DFT results

According to PBEsol, Se substituting for S (site 2 of 2) in orthorhombic GdPS [Pnma] (on 1 of 16 sublattice sites) has a lattice parameter a of 5.359 angstrom, a unit-cell parameter b of 5.316 angstrom, a lattice parameter c of 16.59 angstrom, an average bond length at the dopant site (5 nearest neighbors) of 2.844 angstrom and a volume change per atom of 0.522 %.
At the r2SCAN-L level, trigonal strontium iridium rhodium oxide SrIrRhO₆ [P312] shows a density of electronic states g(E) within roughly 0.4 eV on either side of the Fermi level of 0.621 states/eV per atom, a spin polarization near the Fermi level of 14.59 %, a max. atomic spin moment ms of 0.823 μ_B and an enthalpy of mixing ΔH_mix from the P-31m end members SrIr₂O₆ and SrRh₂O₆ of -22.03 meV per atom.
At the r2SCAN+SOC level, Cd substituting for Pd (next to 8 Pd and 4 Ta) in tetragonal intermetallic TaPd₆Bi [P4/mmm] (on 1 of 24 sublattice sites) (remark: doubtful: it includes the strain energy of another functional's geometry) shows a substitution energy of 1.15 eV.
At the r2SCAN level, the (10-10) facet of hexagonal scandium palladium aluminum silicide Sc₃Pd₂Al₃Si [P-62m] (film 18.4 angstroms in thickness) shows a surface energy of 1.60 J/m².